Simulation summary

BeMgCd2Te4 [P-42m], +0.8% biaxial strain in the (001) plane
functional: DFT-r2SCAN
energy relative to the unstrained cell: 0.638 meV/atom
mean in-plane stress, positive in tension: 0.403 GPa